dissociation of adsorbed AlCl₃F into AlCl₃* and F* on Al-terminated RuAl(100) | optB88-vdW//rev-vdW-DF2 (remark: this method puts whole depositions too far uphill) | reaction energy (each species adsorbed separately): 0.34 eV
bare GaN(10-10) slab, etch step *Ga + *NH2 + HCl(g) → *Ga-Cl + NH3(g) (HCl turning NH2 into NH3; once the site has reacted with 2 HCl), simulation cell of 0.99 nm² | HSE06-D3(BJ)//r2SCAN+rVV10 (remark: not checked against measurements) | reaction energy (from the separated reactants to the separated products): 0.11 eV
bare (110) face of tungsten, reaction Hacac → acac* + H* (by O-H scission; Hacac = acetylacetone (enol)), A = 1.13 nm² per cell | optB88-vdW//r2SCAN+rVV10 (remark: not checked against measurements) | reaction energy (from the separated reactants to the adsorbed products): -3.76 eV
conversion of surface-bound cyclo[C(CHC)CCHCHCH] to cyclo[C(CHC)CCCHCH] by O adatoms, with OH* as co-product, on Ru(0001) | r2SCAN+rVV10//rev-vdW-DF2 (remark: not checked against measurements) | reaction energy (each species adsorbed separately): 0.70 eV
dissociation of adsorbed C<sub>2</sub>H<sub>6</sub> into adsorbed C<sub>2</sub>H<sub>5</sub> and adsorbed H on the Ru/Si-terminated (110) surface of CsCl-type RuSi | rev-vdW-DF2 (remark: not checked against measurements) | reaction energy (each species adsorbed separately): 0.54 eV
Si(111) surface with each topmost Si atom bonded to one H atom, etch step (*Si)3Si• + SF4(g) → (*Si)3SiF + SF3(g) (the dangling bond taking F from SF4), simulation cell of 1.15 nm² | r2SCAN+rVV10 (remark: not checked against measurements; a structure isn't fully relaxed) | reaction energy (from the separated reactants to the separated products): -1.74 eV | desorption energy of the gaseous product: 0.24 eV
bare TiN(100) slab, reaction SiPh(OMe)3 → SiPh(OMe)2* + OMe* (SiPh(OMe)3 = trimethoxy(phenyl)silane), A = 1.16 nm² per cell | r2SCAN+rVV10 (remark: not checked against measurements) | reaction energy (from the separated reactants to the adsorbed products): -1.95 eV
decomposition of surface-bound MoO(OH)Br<sub>2</sub> to surface-bound MoO<sub>2</sub>Br<sub>2</sub> and hydrogen adatom on Mo(110) | r2SCAN+rVV10//rev-vdW-DF2 (remark: this method puts whole depositions too far uphill) | reaction energy (each species adsorbed separately): -1.09 eV
fluorinated wurtzite ZnO(0001), with 5.6 bridging F per nm², etch step *ZnF2 + *O + HF(g) + H2O(g) → *ZnF2-F + *O-H + H2O(g) (HF splitting its H-F bond over ZnF2 and O, with H2O as the proton's relay), 1.08 nm² cell | rev-vdW-DF2//r2SCAN+rVV10 (remark: not checked against measurements; other bonds change too; the polar slab has an unscreened field; the product isn't quite the equation's) | reaction energy (from the separated reactants to the separated products): -0.57 eV | reaction energy (from the separated reactants to the adsorbed products, before desorption): -1.58 eV | desorption energy of the gaseous product: 1.02 eV
surface reaction CH<sub>2</sub>C(O)CHCC_ads → CCCHCO_ads + CH<sub>2</sub>_ads on CoSi<sub>2</sub>(111), Si termination | r2SCAN+rVV10//rev-vdW-DF2 (remark: not checked against measurements) | reaction energy (each species adsorbed separately): 0.85 eV
the reaction CH2C(O)O* + O* → CHC(O)O* + OH* on Rh(211) | r2SCAN+rVV10//rev-vdW-DF2 (remark: not checked against measurements; the slab's lower magnetic state isn't used) | reaction energy (each species adsorbed separately): -0.18 eV
hydroxylated (-111) surface of monoclinic ZrO<sub>2</sub>, with 4.5 bridging OH groups per nm², reaction O-H* + Mo(C6H6)2 → O-Mo(C6H6)(C6H6·H)*, A = 1.33 nm² per cell | r2SCAN+rVV10 (remark: not checked against measurements; a structure isn't fully relaxed) | reaction energy (from the separated reactants to the adsorbed products): -0.12 eV